DFT results

Calculations on F12K2NiPd3 in P1, no. 1 with r2SCAN+U yield a hole effective mass along a direction 2° from [1−1−1] of 0.48 mₑ, a hole effective mass along a direction 3° from [1−11] of 16 mₑ and a hole effective mass along a direction 17° from [11−1] of 29 mₑ.